First-principles data

With scalar-relativistic r2SCAN, we obtain for an isolated pair of neutral Rb and Y atoms (lowest electronic state found, spin-unrestricted) an expectation value of S² (2.2 Å apart) of 2.03, an expectation value of S² (2.4 Å apart) of 2.05, an expectation value of S² (2.6 Å apart) of 2.08, an expectation value of S² (2.8 Å apart) of 2.12, an expectation value of S² (3 Å apart) of 2.15 and an expectation value of S² (3.25 Å apart) of 2.18.
With scalar-relativistic r2SCAN, we obtain for an isolated pair of neutral Pd and Hf atoms (lowest electronic state found, spin-unrestricted) an expectation value of S² (0.8 Å apart) of 2.02, an expectation value of S² (0.9 Å apart) of 2.04, an expectation value of S² (1 Å apart) of 2.02, an expectation value of S² (1.1 Å apart) of 2.04, an expectation value of S² (1.2 Å apart) of 2.16 and an expectation value of S² (1.3 Å apart) of 2.01.
Calculations on the Cs + Pb system (two neutral atoms in free space) (lowest-energy spin-unrestricted solution found) with scalar-relativistic r2SCAN yield an expectation value of S² (1.5 Å apart) of 0.76, an expectation value of S² (1.6 Å apart) of 0.76, an expectation value of S² (1.8 Å apart) of 0.76, an expectation value of S² (2 Å apart) of 0.76, an expectation value of S² (2.2 Å apart) of 0.75 and an expectation value of S² (2.4 Å apart) of 0.75.
Calculations on the Ba + Os system (two neutral atoms in free space) (lowest-energy spin-unrestricted solution found) with scalar-relativistic r2SCAN yield an expectation value of S² (1.5 Å apart) of 0.00, an expectation value of S² (1.6 Å apart) of 0.00, an expectation value of S² (1.8 Å apart) of 0.00, an expectation value of S² (2 Å apart) of 2.03 and an expectation value of S² (2.2 Å apart) of 2.05.
Calculations on the Cr + Pb system (two neutral atoms in free space) (lowest-energy spin-unrestricted solution found) with scalar-relativistic r2SCAN yield an expectation value of S² (1.3 Å apart) of 6.45, an expectation value of S² (1.4 Å apart) of 6.32, an expectation value of S² (1.5 Å apart) of 6.66, an expectation value of S² (1.6 Å apart) of 6.64, an expectation value of S² (1.8 Å apart) of 6.77 and an expectation value of S² (2 Å apart) of 7.02.
With scalar-relativistic r2SCAN, we obtain for an isolated pair of neutral Ca and Hg atoms (lowest electronic state found, spin-unrestricted) an expectation value of S² (0.7 Å apart) of 2.01, an expectation value of S² (0.8 Å apart) of 2.01, an expectation value of S² (0.9 Å apart) of 2.02, an expectation value of S² (1 Å apart) of 2.02, an expectation value of S² (1.1 Å apart) of 2.01 and an expectation value of S² (1.2 Å apart) of 2.01.
Calculations on the Sn + Ba system (two neutral atoms in free space) (lowest-energy spin-unrestricted solution found) with scalar-relativistic r2SCAN yield an expectation value of S² (2.4 Å apart) of 0.00, an expectation value of S² (2.6 Å apart) of 2.01 and an expectation value of S² (2.8 Å apart) of 2.01.
With scalar-relativistic r2SCAN, we obtain for the Ga + Cs system (two neutral atoms in free space) (lowest-energy spin-unrestricted solution found) an expectation value of S² (2.2 Å apart) of 2.01, an expectation value of S² (2.4 Å apart) of 2.01, an expectation value of S² (2.6 Å apart) of 2.01 and an expectation value of S² (2.8 Å apart) of 2.01.
With scalar-relativistic r2SCAN, we obtain for the Ta + Bi system (two neutral atoms in free space) (lowest-energy spin-unrestricted solution found) an expectation value of S² (1.6 Å apart) of 2.57, an expectation value of S² (1.8 Å apart) of 2.01, an expectation value of S² (2 Å apart) of 2.01, an expectation value of S² (2.2 Å apart) of 2.04 and an expectation value of S² (2.4 Å apart) of 2.17.
With scalar-relativistic r2SCAN, we obtain for the Cl + Fe system (two neutral atoms in free space) (lowest-energy spin-unrestricted solution found) an expectation value of S² (1.1 Å apart) of 3.76, an expectation value of S² (1.2 Å apart) of 3.76, an expectation value of S² (1.3 Å apart) of 3.77, an expectation value of S² (1.4 Å apart) of 3.77, an expectation value of S² (1.5 Å apart) of 3.76 and an expectation value of S² (1.6 Å apart) of 3.77.
With scalar-relativistic r2SCAN, we obtain for an isolated pair of neutral Si and Sb atoms (lowest electronic state found, spin-unrestricted) (remark: the basis may hold a barely bound electron too tightly) an expectation value of S² (0.4 Å apart) of 0.96.
With scalar-relativistic r2SCAN, we obtain for the F + Ga system (two neutral atoms in free space) (lowest-energy spin-unrestricted solution found) an expectation value of S² (0.15 Å apart) of 2.00, an expectation value of S² (0.2 Å apart) of 2.00, an expectation value of S² (0.25 Å apart) of 2.01, an expectation value of S² (0.3 Å apart) of 0.00, an expectation value of S² (0.35 Å apart) of 0.00 and an expectation value of S² (0.4 Å apart) of 0.00.